WCaO4 [P2/c, No. 13]; DFT (r2SCAN); mean Bader basin volume (Ca) 11.6 Å³; mean Bader basin volume (W) 9.1 Å³; mean Bader basin volume (O) 13.9 Å³
TiMg30CaO32 [P4/mmm, No. 123]; r2SCAN+U; mean Bader basin volume (Ca) 9.8 Å³; mean Bader basin volume (Mg) 4.5 Å³; mean Bader basin volume (Ti) 9.6 Å³; mean Bader basin volume (O) 14.2 Å³